DFT results

Q: What does r²SCAN+rVV10 give for Cl<sub>8</sub>Li<sub>3</sub>NaZn<sub>2</sub> [P2<sub>1</sub>/m, no. 11]?
A: The E<sub>form</sub> is -1.83 eV per atom.

Q: What does r²SCAN give for YCuSi [I41md]?
A: The E<sub>form</sub> is -0.70 eV per atom.

Q: What does r²SCAN give for F<sub>6</sub>LiRbSi [F-43m, no. 216]?
A: The E<sub>form</sub> is -3.32 eV per atom.

Q: What does r²SCAN give for MgRuSi [I4mm, no. 107]?
A: The E<sub>form</sub> is -0.47 eV per atom.

Task: estimate the r²SCAN result for BiCaRb [Pnma, no. 62].
Answer: E<sub>form</sub> -0.86 eV per atom

Q: What does r²SCAN give for NiSi<sub>4</sub> [R-3m, no. 166] (NM calculation)?
A: The E<sub>form</sub> is -0.16 eV per atom.

Task: estimate the r²SCAN result for Cu<sub>2</sub>LaSb<sub>2</sub> [P4/nmm, no. 129].
Answer: E<sub>form</sub> -0.58 eV per atom

Task: estimate the PBEsol result for GeNa<sub>3</sub>NiSr [P4/nmm, no. 129].
Answer: E<sub>form</sub> -0.26 eV per atom

Q: What does r²SCAN give for WC-type BRu?
A: The E<sub>form</sub> is -0.35 eV per atom.

Q: What does r²SCAN give for CsP<sub>3</sub>Si<sub>2</sub> [P-4m2, no. 115]?
A: The E<sub>form</sub> is -0.27 eV per atom.

Task: estimate the r²SCAN result for CdLu<sub>2</sub>Rh<sub>3</sub> [P4/mmm, no. 123].
Answer: E<sub>form</sub> -0.77 eV per atom

Task: estimate the r²SCAN result for SiZr [Fm-3m, no. 225].
Answer: E<sub>form</sub> -0.75 eV per atom
Measurements on SiZr (phase not stated) find a formation enthalpy of -155 kJ/mol (298 K).

Task: estimate the r²SCAN+rVV10 result for Br<sub>2</sub>OTi [Imm2, no. 44].
Answer: E<sub>form</sub> -2.00 eV per atom

Q: What does r²SCAN give for Al<sub>4</sub>Ga<sub>2</sub>O<sub>9</sub> [C2/c, no. 15]?
A: The E<sub>form</sub> is -2.89 eV per atom.

Q: What does r²SCAN give for AgCuI<sub>4</sub>Rb<sub>2</sub> [I-42m, no. 121]?
A: The E<sub>form</sub> is -0.96 eV per atom.

Task: estimate the PBE result for AlNb<sub>3</sub>Re<sub>3</sub>Si<sub>2</sub> [P-62m, no. 189].
Answer: E<sub>form</sub> -0.41 eV per atom

Q: What does PBEsol give for CaCuGe<sub>2</sub>Pd [I-4m2, no. 119]?
A: The E<sub>form</sub> is -0.57 eV per atom.

Task: estimate the r²SCAN result for Li12Zn3Al3Sn2 [R3m].
Answer: E<sub>form</sub> -0.29 eV per atom

Q: What does r²SCAN+rVV10 give for GeS<sub>5</sub>Sr<sub>4</sub> [P2<sub>1</sub>/m, no. 11]?
A: The E<sub>form</sub> is -2.03 eV per atom.

Q: What does r²SCAN give for BiBr<sub>6</sub>Li<sub>3</sub> [P31m, no. 157]?
A: The E<sub>form</sub> is -1.34 eV per atom.

Task: estimate the r²SCAN result for Au<sub>2</sub>Pb [Fd-3m, no. 227].
Answer: E<sub>form</sub> -0.06 eV per atom
In the lab, Au2Pb (Fd-3m) shows a formation enthalpy of -0.0043 eV/atom (MgCu2 type (C15), 298 K).

Task: estimate the r²SCAN result for CoSbTh [P6<sub>3</sub>mc, no. 186].
Answer: E<sub>form</sub> -0.62 eV per atom

Q: What does r²SCAN+rVV10 give for NaY<sub>4</sub>C<sub>2</sub>H [R-3m, no. 166]?
A: The E<sub>form</sub> is -0.40 eV per atom.

Task: estimate the PBEsol result for YThP2 [I41/amd].
Answer: E<sub>form</sub> -1.63 eV per atom